DFT (r2SCAN) run on monoclinic CoSbAs(100) [P21/c] (remark: on (100), next to Co and Sb) finished: barrier to splitting gaseous H2 in r2SCAN = 0.12 eV, barrier to splitting adsorbed H2 in r2SCAN = 0.45 eV, transition-state energy for splitting H2 in r2SCAN = 0.12 eV, energy of H2's fragments side by side in r2SCAN = 0.09 eV
DFT (r2SCAN) run on monoclinic CoNi3Ge4(001) [Pm] (remark: on the second side of (001), next to Co and Ni) finished: barrier to splitting gaseous H2 in r2SCAN = 0.08 eV, barrier to splitting adsorbed H2 in r2SCAN = 0.22 eV, transition-state energy for splitting H2 in r2SCAN = 0.08 eV
DFT (r2SCAN) run on monoclinic TlCu6Pd25S14(001) [Cm] (remark: on the Pd side of (001), next to Cu and Pd) finished: barrier to splitting gaseous H2 in r2SCAN = 0.37 eV, energy of H2's fragments side by side in r2SCAN = 0.30 eV, transition-state energy for splitting H2 in r2SCAN = 0.37 eV
DFT (r2SCAN) run on In2Nb6P3S6 [P-62m], (0001) surface (remark: on (0001), next to In and S) finished: barrier to splitting gaseous H2 in r2SCAN = 1.91 eV, transition-state energy for splitting H2 in r2SCAN = 1.91 eV
DFT (r2SCAN) run on Cr2O3 [R-3c], (01-12) surface (remark: on (01−12), nearest to Cr and O) finished: barrier to splitting gaseous H2 in r2SCAN = 0.25 eV, barrier to splitting adsorbed H2 in r2SCAN = 0.53 eV, transition-state energy for splitting H2 in r2SCAN = 0.25 eV, energy of H2's fragments side by side in r2SCAN = -0.20 eV
DFT (r2SCAN) run on tetragonal LiPd2ScTe2(110) [P-4m2] (remark: on (110), with the saddle 0.05 eV below the gas) finished: barrier to splitting gaseous H2 in r2SCAN = 0 eV
DFT (r2SCAN) run on rhombohedral CaY8PtTe8(2-1-16) [R-3] (remark: on (2−1−16)) finished: barrier to splitting gaseous H2 in r2SCAN = 0 eV
DFT (r2SCAN) run on hexagonal Pd6Ge2Bi(10-11) [P-62m] (remark: on the second side of (10−11), with the saddle 0.16 eV below the gas) finished: barrier to splitting gaseous H2 in r2SCAN = 0 eV